Simulation summary

Compound	Symmetry	Method	Result
intermetallic Mn3Fe6Ir3Ga4	Cm, monoclinic	r2SCAN with spin-orbit coupling in second variation	orbital moment of the most magnetic atom in r2SCAN 0.029 μB
strontium lanthanum copper nitride SrLaCuN2	Cmmm, orthorhombic	r2SCAN	formation energy -0.93 eV/atom